Relaxed structures from a DFT study of Be on Al's site at the Sb core of the 30° Shockley partial in AlSb (F-43m)

They can include metastable forms and reference structures, such as a clean host or a free molecule. Learned potentials proposed many of the starting structures, and made any amorphous part.

The defect in the dipole's cell (Al287BeSb288, charge -1), relaxed in r2SCAN:
576
Lattice="23.3494 -21.4254 1.0394 22.1577 21.4254 -0.9375 0 0 17.4789" pbc="T T T"
Sb 13.615 10.244 -0.4
Al 16.158 11.126 -0.262
Al 31.315 11.207 -0.33
Sb 18.732 6.675 -0.212
Sb 26.321 6.672 -0.178
Al 21.262 7.557 -0.176
Al 28.837 7.57 -0.238
Sb 21.234 10.232 -0.19
Sb 28.817 10.243 -0.242
Al 23.761 11.118 -0.185
Sb 16.188 13.808 -0.234
Al 18.729 14.693 -0.156
Al 26.289 14.677 -0.18
Sb 23.876 3.103 -0.091
Al 18.798 4.001 -0.139
Al 26.39 3.999 -0.118
Sb 23.766 13.793 -0.147
Sb 18.796 17.37 -0.063
Sb 26.31 17.355 -0.098
Al 16.561 0.436 0.047
Al 24.001 0.43 0.041
Al 21.336 18.276 -0.037
Sb 14.112 -0.521 0.134
Al 14.078 -3.217 0.301
Al 29.27 -3.121 0.254
Sb 31.913 -7.565 0.423
Sb 34.467 -3.913 0.417
Be 11.688 -6.847 0.505
Al 34.446 -6.617 0.525
Sb 11.71 -4.407 0.503
Sb 9.314 -7.574 0.634
Al 6.662 -3.169 0.769
Al 37.029 -3.068 0.911
Sb 6.704 -0.471 0.93
Al 4.259 0.476 1.042
Sb 44.903 -0.467 1.165
Al 42.404 0.443 1.232
Sb 4.614 3.134 1.319
Sb 37.197 -0.408 1.366
Al 7.184 3.999 1.393
Sb 7.241 6.681 1.495
Al 37.579 4.083 1.616
Sb 37.618 6.744 1.654
Al 9.792 7.541 1.701
Sb 12.442 3.062 1.825
Sb 35.074 3.257 1.809
Al 32.59 7.631 1.802
Sb 32.575 10.285 1.82
Al 12.346 11.167 1.761
Sb 14.914 6.675 1.867
Sb 30.099 6.679 1.937
Sb 17.434 10.241 1.936
Al 27.542 11.115 1.945
Sb 10.447 -0.706 1.99
Al 14.969 3.995 1.951
Al 30.162 4.004 2.004
Sb 22.531 6.667 2.017
Al 17.45 7.562 1.959
Al 25.053 7.555 2.006
Sb 25.022 10.227 1.995
Al 19.969 11.124 1.992
Sb 19.985 13.802 2.032
Sb 27.555 13.784 1.977
Al 22.516 14.691 2.048
Sb 32.743 -0.455 2.12
Sb 20.078 3.108 2.068
Sb 27.656 3.104 2.07
Al 22.6 3.994 2.081
Sb 22.567 17.368 2.141
Al 25.094 18.271 2.113
Sb 25.304 -0.464 2.22
Al 12.82 0.43 2.245
Al 20.235 0.438 2.244
Al 27.814 0.432 2.182
Sb 17.73 -0.46 2.291
Sb 20.402 -18.301 2.395
Al 22.922 -17.395 2.358
Sb 22.992 -14.719 2.441
Sb 22.927 -4.021 2.376
Al 17.862 -3.135 2.402
Al 25.448 -3.135 2.382
Al 17.97 -13.803 2.506
Al 25.52 -13.829 2.452
Sb 25.547 -11.151 2.483
Sb 17.971 -11.134 2.531
Al 20.487 -10.252 2.484
Al 28.079 -10.266 2.531
Sb 20.464 -7.579 2.465
Sb 28.072 -7.588 2.502
Al 15.353 -6.73 2.539
Al 22.984 -6.695 2.45
Sb 15.368 -4.047 2.488
Sb 30.566 -4.015 2.481
Al 33.093 -3.079 2.533
Sb 12.833 -7.573 2.554
Al 30.606 -6.693 2.582
Al 10.431 -3.336 2.571
Al 35.058 0.719 2.618
Sb 33.168 -11.186 2.69
Al 12.928 -10.223 2.661
Sb 35.719 -7.56 2.742
Al 7.928 -6.782 2.781
Sb 7.905 -4.112 2.899
Al 38.269 -6.705 2.981
Al 8.181 0.435 2.994
Sb 38.328 -4.026 3.071
Al 40.892 -3.147 3.17
Sb 3.085 -0.469 3.235
Al 0.594 0.451 3.3
Sb 41.153 -0.477 3.398
Al 38.656 0.399 3.503
Sb 8.507 3.067 3.56
Sb 38.803 3.1 3.75
Al 11.081 3.901 3.941
Sb 11.078 6.607 3.916
Al 36.363 7.628 3.854
Al 33.871 4.182 4.004
Sb 33.829 6.819 3.993
Al 13.612 7.547 4.028
Sb 13.615 10.243 3.972
Al 31.32 11.143 4.025
Al 28.838 7.568 4.126
Sb 28.805 10.238 4.123
Al 16.155 11.132 4.109
Sb 16.178 13.816 4.141
Sb 16.258 3.105 4.177
Sb 31.428 3.105 4.176
Al 18.793 3.995 4.234
Al 26.389 3.995 4.248
Sb 18.728 6.671 4.159
Sb 26.324 6.668 4.188
Al 21.259 7.556 4.195
Sb 21.237 10.232 4.178
Al 23.765 11.122 4.183
Sb 23.783 13.799 4.218
Al 18.72 14.695 4.219
Al 26.312 14.687 4.177
Al 31.522 0.41 4.33
Sb 23.877 3.103 4.275
Sb 18.777 17.372 4.32
Sb 26.354 17.369 4.267
Al 21.315 18.275 4.339
Sb 21.536 -0.461 4.416
Sb 29.022 -0.465 4.412
Al 16.406 0.439 4.443
Al 24.04 0.432 4.396
Sb 24.168 -18.295 4.537
Al 19.147 -17.401 4.597
Al 26.705 -17.393 4.551
Sb 26.782 -14.716 4.641
Al 21.73 -13.826 4.634
Sb 24.256 -7.585 4.644
Al 19.189 -6.7 4.648
Sb 19.145 -4.026 4.582
Sb 26.73 -4.028 4.59
Al 21.655 -3.133 4.552
Al 29.256 -3.127 4.631
Sb 13.88 -0.483 4.557
Sb 19.213 -14.722 4.673
Al 29.323 -13.832 4.709
Sb 21.748 -11.149 4.666
Sb 29.361 -11.148 4.73
Al 16.712 -10.253 4.729
Al 24.272 -10.261 4.664
Sb 16.675 -7.587 4.702
Al 26.785 -6.703 4.672
Al 14.095 -3.158 4.663
Sb 14.202 -11.142 4.808
Al 31.902 -10.258 4.85
Sb 31.918 -7.562 4.792
Al 11.655 -6.725 4.81
Sb 34.486 -3.911 4.782
Al 34.453 -6.617 4.891
Sb 11.591 -4.02 4.875
Sb 9.142 -7.616 4.994
Al 6.727 -3.172 5.123
Sb 6.982 -0.485 5.234
Al 35.118 0.717 5.233
Al 37.07 -3.101 5.26
Al 4.455 0.444 5.372
Sb 44.824 -0.467 5.56
Al 42.326 0.446 5.639
Sb 37.433 -0.475 5.715
Sb 4.643 3.119 5.677
Al 7.201 3.991 5.74
Sb 7.252 6.676 5.852
Al 37.605 4.087 5.953
Sb 37.625 6.749 6.019
Sb 35.117 3.233 6.132
Al 9.798 7.54 6.064
Al 12.347 11.169 6.131
Sb 12.403 3.039 6.216
Sb 14.902 6.658 6.242
Al 32.584 7.631 6.205
Sb 32.568 10.287 6.21
Al 14.948 3.972 6.33
Al 30.151 4.007 6.342
Sb 30.091 6.681 6.307
Al 17.442 7.553 6.329
Sb 17.431 10.233 6.302
Al 27.54 11.105 6.319
Sb 20.085 3.108 6.435
Sb 27.647 3.103 6.44
Al 22.606 3.994 6.45
Sb 22.533 6.667 6.385
Al 25.055 7.551 6.373
Sb 25.019 10.224 6.364
Al 19.968 11.119 6.36
Sb 19.991 13.797 6.396
Sb 27.528 13.776 6.359
Al 22.522 14.69 6.411
Sb 32.962 -0.395 6.473
Sb 22.576 17.368 6.499
Al 25.103 18.277 6.467
Sb 17.762 -0.464 6.592
Sb 25.272 -0.468 6.612
Al 20.26 0.438 6.577
Al 27.771 0.431 6.583
Al 22.91 -17.394 6.732
Sb 20.386 -18.299 6.77
Sb 22.986 -14.717 6.813
Al 25.514 -13.821 6.824
Sb 20.459 -7.578 6.838
Al 22.98 -6.697 6.822
Sb 15.378 -4.047 6.835
Sb 22.923 -4.023 6.752
Sb 30.591 -3.993 6.845
Al 17.876 -3.137 6.757
Al 25.443 -3.138 6.755
Al 12.669 0.415 6.799
Al 17.976 -13.803 6.872
Sb 17.975 -11.134 6.905
Sb 25.547 -11.143 6.853
Al 20.49 -10.251 6.857
Al 28.082 -10.258 6.903
Sb 28.081 -7.577 6.871
Al 15.421 -6.723 6.9
Al 33.124 -3.045 6.89
Al 12.94 -10.29 7.006
Sb 12.918 -7.631 6.985
Al 30.618 -6.677 6.95
Sb 33.17 -11.187 7.058
Sb 35.715 -7.558 7.115
Al 7.886 -6.777 7.206
Al 10.386 -3.296 7.176
Sb 7.873 -4.115 7.307
Al 38.263 -6.7 7.363
Sb 38.309 -4.019 7.469
Sb 3.131 -0.461 7.527
Al 8.008 0.472 7.55
Al 40.87 -3.136 7.554
Al 0.633 0.451 7.615
Sb 10.374 -0.677 7.798
Sb 41.059 -0.459 7.821
Al 38.553 0.477 7.964
Sb 8.464 3.103 7.952
Sb 38.784 3.152 8.135
Al 36.364 7.619 8.227
Al 11.057 3.913 8.324
Al 33.869 4.058 8.348
Sb 11.068 6.616 8.289
Sb 13.615 10.244 8.34
Sb 33.854 6.728 8.353
Al 13.607 7.549 8.399
Al 31.303 11.136 8.409
Sb 16.28 3.106 8.544
Sb 31.393 3.131 8.534
Sb 18.734 6.679 8.528
Al 28.83 7.552 8.502
Sb 21.236 10.233 8.549
Sb 28.796 10.223 8.497
Al 16.159 11.126 8.477
Sb 16.19 13.808 8.506
Al 31.608 0.469 8.616
Sb 23.873 3.1 8.648
Al 18.803 4.005 8.6
Al 26.388 3.993 8.622
Sb 26.314 6.665 8.561
Al 21.264 7.559 8.564
Al 23.763 11.118 8.554
Sb 23.765 13.794 8.593
Al 18.731 14.693 8.583
Al 26.287 14.681 8.558
Sb 26.308 17.358 8.642
Sb 29.1 -0.455 8.746
Sb 18.797 17.37 8.676
Al 21.337 18.276 8.702
Sb 21.49 -0.459 8.799
Al 16.576 0.447 8.787
Al 24.001 0.428 8.78
Sb 24.178 -18.296 8.897
Al 26.715 -17.396 8.905
Al 21.643 -3.131 8.924
Sb 14.123 -0.498 8.87
Al 19.146 -17.394 8.976
Sb 19.211 -14.717 9.047
Sb 26.787 -14.718 9
Al 21.729 -13.824 9.007
Sb 21.752 -11.147 9.037
Al 24.275 -10.258 9.036
Sb 24.26 -7.582 9.014
Al 19.189 -6.696 9.026
Al 26.789 -6.697 9.04
Sb 19.13 -4.021 8.958
Sb 26.741 -4.021 8.957
Al 14.144 -3.182 9.037
Al 29.27 -3.122 8.994
Al 29.329 -13.842 9.071
Sb 29.362 -11.156 9.097
Al 16.706 -10.257 9.101
Sb 16.675 -7.585 9.093
Sb 14.189 -11.139 9.197
Al 31.901 -10.262 9.218
Sb 31.913 -7.565 9.162
Al 11.696 -6.88 9.238
Sb 11.715 -4.249 9.24
Sb 34.467 -3.913 9.157
Al 34.446 -6.617 9.264
Sb 9.142 -7.635 9.378
Al 6.656 -3.161 9.507
Al 37.029 -3.067 9.651
Sb 6.702 -0.466 9.667
Al 4.254 0.477 9.783
Sb 44.904 -0.468 9.905
Al 42.404 0.443 9.971
Sb 37.196 -0.407 10.106
Sb 4.611 3.135 10.058
Al 7.18 4.002 10.131
Sb 7.24 6.684 10.235
Al 37.579 4.085 10.357
Sb 37.616 6.748 10.401
Al 9.792 7.541 10.441
Sb 35.073 3.258 10.549
Al 32.591 7.622 10.545
Al 12.347 11.167 10.501
Sb 12.443 3.065 10.563
Sb 14.914 6.676 10.607
Sb 32.571 10.279 10.574
Sb 10.442 -0.684 10.723
Al 14.971 3.996 10.692
Al 30.162 4.002 10.744
Sb 30.098 6.676 10.679
Al 17.451 7.563 10.699
Al 25.052 7.553 10.747
Sb 17.434 10.241 10.675
Sb 25.02 10.226 10.736
Al 19.97 11.125 10.733
Al 27.541 11.11 10.693
Sb 27.533 13.782 10.727
Sb 20.079 3.108 10.808
Sb 27.656 3.103 10.81
Al 22.601 3.993 10.822
Sb 22.53 6.667 10.757
Sb 19.987 13.802 10.772
Al 22.519 14.691 10.792
Sb 32.743 -0.455 10.86
Al 27.814 0.431 10.922
Sb 22.567 17.368 10.882
Al 25.093 18.273 10.857
Sb 17.733 -0.458 11.034
Sb 25.303 -0.465 10.96
Al 12.823 0.434 10.986
Al 20.238 0.438 10.985
Sb 20.402 -18.301 11.134
Al 22.922 -17.395 11.097
Sb 22.927 -4.021 11.117
Al 17.872 -3.133 11.146
Al 25.448 -3.135 11.122
Sb 22.992 -14.719 11.181
Al 17.97 -13.805 11.247
Al 25.52 -13.829 11.191
Sb 25.546 -11.151 11.223
Al 20.489 -10.252 11.225
Sb 20.461 -7.579 11.212
Sb 28.072 -7.588 11.24
Al 22.982 -6.695 11.191
Sb 15.373 -4.04 11.242
Sb 30.566 -4.015 11.221
Sb 17.973 -11.135 11.276
Al 28.079 -10.266 11.27
Al 15.415 -6.718 11.295
Al 30.605 -6.693 11.322
Al 33.093 -3.079 11.272
Sb 33.168 -11.186 11.43
Al 12.941 -10.287 11.419
Al 10.414 -3.299 11.36
Al 35.058 0.719 11.358
Sb 12.916 -7.627 11.466
Sb 35.719 -7.56 11.481
Al 7.891 -6.766 11.586
Sb 7.895 -4.1 11.641
Al 38.27 -6.705 11.72
Al 8.173 0.444 11.735
Sb 38.329 -4.026 11.81
Al 40.892 -3.147 11.91
Sb 3.085 -0.468 11.976
Al 0.593 0.451 12.04
Sb 41.154 -0.477 12.137
Al 38.657 0.399 12.242
Sb 8.503 3.073 12.3
Sb 38.803 3.1 12.49
Al 36.363 7.629 12.608
Al 11.081 3.899 12.683
Al 33.871 4.182 12.746
Sb 11.077 6.606 12.656
Sb 33.83 6.82 12.738
Sb 13.615 10.242 12.711
Al 13.611 7.546 12.768
Al 16.155 11.131 12.849
Al 31.32 11.144 12.786
Sb 16.257 3.104 12.918
Sb 31.429 3.106 12.917
Sb 18.727 6.67 12.899
Sb 26.324 6.668 12.929
Al 21.259 7.556 12.935
Al 28.838 7.568 12.869
Sb 21.237 10.232 12.919
Sb 28.806 10.238 12.868
Al 23.765 11.122 12.926
Sb 16.178 13.816 12.88
Al 26.312 14.689 12.937
Sb 23.877 3.103 13.015
Al 18.792 3.994 12.975
Al 26.389 3.995 12.989
Sb 23.783 13.799 12.964
Al 18.72 14.694 12.959
Sb 26.353 17.37 13.009
Al 24.04 0.432 13.137
Al 31.522 0.41 13.07
Sb 18.777 17.371 13.059
Al 21.315 18.275 13.08
Sb 21.537 -0.461 13.158
Sb 29.022 -0.464 13.152
Al 16.403 0.438 13.185
Sb 24.167 -18.295 13.277
Al 19.147 -17.401 13.336
Al 26.704 -17.393 13.292
Sb 19.145 -4.026 13.328
Sb 26.73 -4.028 13.329
Al 21.654 -3.133 13.293
Sb 13.877 -0.481 13.299
Sb 19.213 -14.722 13.414
Sb 26.782 -14.716 13.38
Al 21.73 -13.826 13.374
Al 29.323 -13.832 13.45
Sb 21.748 -11.149 13.407
Al 24.272 -10.261 13.404
Sb 24.256 -7.585 13.384
Al 19.188 -6.699 13.4
Al 26.785 -6.703 13.411
Al 14.092 -3.156 13.422
Al 29.256 -3.127 13.371
Sb 29.361 -11.148 13.469
Al 16.711 -10.252 13.472
Sb 16.675 -7.584 13.478
Sb 31.918 -7.562 13.531
Sb 34.486 -3.911 13.521
Sb 14.203 -11.141 13.586
Al 31.902 -10.258 13.589
Al 34.453 -6.616 13.63
Sb 11.587 -4.016 13.637
Al 11.657 -6.721 13.679
Sb 9.141 -7.615 13.759
Al 6.725 -3.168 13.878
Al 37.07 -3.102 13.999
Sb 6.984 -0.482 13.977
Al 35.118 0.716 13.973
Al 4.456 0.444 14.114
Sb 44.824 -0.467 14.301
Al 42.326 0.446 14.378
Sb 4.643 3.119 14.418
Sb 37.433 -0.476 14.454
Al 7.201 3.992 14.484
Sb 7.251 6.676 14.593
Al 37.606 4.085 14.694
Sb 37.627 6.745 14.766
Al 9.798 7.541 14.803
Sb 35.118 3.232 14.873
Al 32.584 7.643 14.949
Al 12.346 11.169 14.87
Sb 12.401 3.033 14.957
Sb 14.901 6.656 14.982
Sb 30.094 6.685 15.049
Sb 17.43 10.232 15.042
Sb 32.574 10.295 14.964
Al 14.945 3.97 15.071
Al 30.151 4.011 15.082
Sb 22.533 6.667 15.125
Al 17.441 7.551 15.069
Al 25.055 7.553 15.114
Sb 25.021 10.225 15.105
Al 19.967 11.118 15.1
Al 27.542 11.11 15.067
Sb 19.989 13.796 15.136
Sb 27.548 13.778 15.109
Sb 32.963 -0.395 15.213
Sb 20.084 3.107 15.175
Sb 27.648 3.105 15.18
Al 22.605 3.994 15.19
Al 22.52 14.69 15.154
Sb 22.576 17.368 15.239
Al 25.103 18.277 15.211
Sb 17.759 -0.466 15.333
Al 20.256 0.437 15.317
Al 27.771 0.432 15.323
Sb 25.272 -0.467 15.352
Sb 20.386 -18.3 15.509
Al 22.91 -17.394 15.472
Sb 22.923 -4.023 15.493
Al 17.863 -3.141 15.501
Al 25.443 -3.137 15.495
Al 12.664 0.409 15.547
Sb 22.987 -14.717 15.552
Al 17.976 -13.8 15.613
Al 25.514 -13.821 15.564
Sb 17.973 -11.132 15.649
Sb 25.548 -11.144 15.592
Al 20.488 -10.251 15.597
Al 28.082 -10.258 15.643
Sb 20.462 -7.578 15.584
Sb 28.082 -7.577 15.61
Al 22.981 -6.696 15.563
Sb 15.369 -4.053 15.589
Sb 30.591 -3.993 15.585
Al 33.124 -3.045 15.629
Al 15.352 -6.734 15.659
Al 30.618 -6.676 15.689
Sb 33.17 -11.186 15.797
Al 12.928 -10.22 15.764
Sb 12.84 -7.572 15.9
Sb 35.715 -7.558 15.854
Al 7.92 -6.79 16.009
Sb 7.877 -4.121 16.048
Al 10.406 -3.329 15.974
Al 38.263 -6.7 16.102
Sb 38.309 -4.019 16.208
Al 40.871 -3.137 16.293
Sb 3.131 -0.461 16.268
Al 8.019 0.463 16.296
Al 0.633 0.452 16.355
Sb 10.379 -0.697 16.549
Sb 41.06 -0.46 16.561
Al 38.554 0.474 16.703
Sb 8.468 3.098 16.692
Sb 38.786 3.148 16.875
Sb 11.068 6.617 17.028
Al 36.361 7.63 16.967
Al 11.058 3.915 17.064
Al 33.869 4.06 17.087
Sb 33.855 6.729 17.093
Al 13.607 7.549 17.138
Sb 16.275 3.098 17.284
Sb 31.394 3.132 17.274
Al 31.608 0.47 17.356
Sb 21.49 -0.458 17.538
Sb 29.1 -0.455 17.486
Sb 24.178 -18.296 17.636
Al 26.715 -17.396 17.647
Al 19.146 -17.394 17.715
Sb 26.787 -14.718 17.74
Al 21.73 -13.824 17.747
Sb 19.129 -4.021 17.697
Sb 26.742 -4.02 17.696
Al 21.64 -3.131 17.663
Sb 19.212 -14.717 17.786
Al 29.329 -13.842 17.812
Sb 29.362 -11.156 17.836
Sb 21.752 -11.147 17.777
Al 24.276 -10.258 17.775
Al 16.694 -10.248 17.84
Sb 16.665 -7.578 17.832
Sb 24.263 -7.582 17.753
Al 19.178 -6.697 17.765
Al 26.791 -6.696 17.78
Sb 14.18 -11.131 17.935
Al 31.901 -10.261 17.957
